Computed values

Ag₇Cu(P₂O₇)₄ (C2) by HSE06 hybrid DFT -> calculated band gap Eg 1.99 eV
HfBeTl (Cmcm) by HSE06 hybrid DFT -> calculated band gap Eg 0.00 eV
IrSbTe (P2₁3) by HSE06 hybrid DFT -> calculated band gap Eg 1.26 eV
AuGe2As3 (Cc) by r²SCAN+rVV10 -> calculated band gap Eg 0.00 eV
HfTaN₃ (Pnma) by HSE06 hybrid DFT -> calculated band gap Eg 0.53 eV
KNbTeO6 (P-31c) by HSE06 hybrid DFT -> calculated band gap Eg 3.80 eV
In₂GeTe (I4̄2d) by HSEsol -> calculated band gap Eg 0.48 eV
Na₃ZrTaSi₃O₁₂ (Cc) by DD-r²SCANH with spin-orbit coupling -> calculated band gap Eg 7.34 eV
V₂RuPt (I4/mmm) by r2SCAN meta-GGA -> calculated band gap Eg 0.00 eV
MgZnGeS₄ (I4̄) by HSE06 hybrid DFT -> calculated band gap Eg 3.18 eV
CaMgO2 (R-3m) by HSE06 hybrid DFT -> calculated band gap Eg 6.12 eV
BaTeS₃ (Pnma) by HSE06 hybrid DFT -> calculated band gap Eg 2.71 eV
CdInF₅ (C2/c) by HSE06 hybrid DFT -> calculated band gap Eg 5.40 eV
Zr₃O₄Te₂ (I4/mmm) by HSE06 hybrid DFT -> calculated band gap Eg 1.44 eV
Cu₂MgGeTe₄ (I4̄2m) by HSE06 hybrid DFT -> calculated band gap Eg 0.87 eV
MgCd₂Se₂S (Cc) by TASK -> calculated band gap Eg 3.18 eV